r2SCAN run on ScBi3O4Se2 (Amm2) (remark: doubtful: it includes the strain energy of another functional's geometry) finished: E_mix (ref. Bi2O2Se and Sc2O2Se, both I4/mmm) = 28.49 meV atom⁻¹